Simulation summary

Calculations on LaTaO₄ (lanthanum tantalate) in No. 13 with hybrid DFT (HSE06) yield a calculated minimum direct energy gap of 5.825 eV. Calculations on N (nitrogen) in No. 194 (at 1 gigapascals) with r2SCAN+D3(BJ) yield a lowest zone-center optical phonon frequency (negative if imaginary) of -62.02 cm-1.